formula	system	method	remark	¹⁷O NMR quadrupolar coupling parameter C_Q [MHz]	asymmetry ηQ of the quadrupole coupling tensor
non-crystalline InGaZnO4 formed by cooling at 270 kelvin per picosecond	O atom (bonded to 2 Ga and 1 Zn; 3.44 Å from the defect) at an O vacancy holding two H (charge 0; as two H on metals; the missing O was bonded to 2 In, 1 Ga and 1 Zn; nearest metals Ga at 1.8 Å, In at 2.2 Å, In at 2.3 Å, Zn at 2.3 Å and In at 3.6 Å)	r2SCAN meta-GGA	such values missed their lab check; a learned potential made the glass	5.43	0.22